Calculated properties

* LaYAl2O6 (space group I-42m), -3.6% biaxial strain in the (001) plane: GGA-PBEsol energy relative to the unstrained cell 33.66 meV/atom, mean in-plane stress, positive in tension -15.19 GPa
* SnPbHf2O6 (space group Amm2), +2% biaxial strain in the (010) plane: r2SCAN meta-GGA (remark: doubtful) energy relative to the unstrained cell 8.063 meV/atom
* WMoS4 (space group P-6m2), +1.5% biaxial strain in the (0001) plane: GFN1-xTB (tight binding) (remark: doubtful: it relaxed to a cell whose proportions differ from the given one's by over 8%) energy relative to the unstrained cell 5.070 meV/atom, mean in-plane stress, positive in tension 3.047 GPa
* cubic BaSrTi₂O₆ (space group Fm3̄m), +3% [111] uniaxial strain: GGA-PBEsol energy relative to the unstrained cell 9.686 meV/atom, uniaxial stress, positive in tension 8.429 GPa